DFT results

Compound, Space group, System, Method, Result
AuRbSe, Cmcm, -, LAK, calculated minimum direct band gap 2.415 eV
Mn2Hg2CdO5, R3m, -, CHGNet 0.3.0 (machine-learned potential), V/N 16.4 A^3/atom
ordered Mg0.25Hg0.75S, P3m1, +2.25% shear strain between [1-100] and [0001], PBEsol0, calculated VBM–CBM gap 1.56 eV
Pb3SiGe4, Pmm2, -, DFT (r2SCAN), crystal density 6.762 g/cm3; average distance from each atom to its closest neighbor 2.561 Å; cell parameter a 4.213 Å; length of lattice vector b 8.711 Å; cell parameter along the c axis 6.292 Å; average distance between Ge and its 4 nearest neighbours 2.594 Å
SnWNbP, Imm2, -, DFT-LDA, density of states within about 0.2 eV of the Fermi energy 0.265 states/eV per atom; ⟨vF⟩ 4.644 10⁵ m/s
Al2PSb, Pmc21, "+1% biaxial strain in the (001) plane, other dimensions held", DFT (PBEsol), energy difference ΔE with respect to the unstrained lattice 2.396 meV per atom; average in-plane stress (tensile positive) 1.585 GPa
ZrLuYP3, Cmcm, -, HISS, V/N 20.4 A^3/atom
ordered PtSi0.5Ge0.5, Pmc21, -, DFT (r2SCAN), average distance between Ge and its 8 nearest neighbours 2.667 Å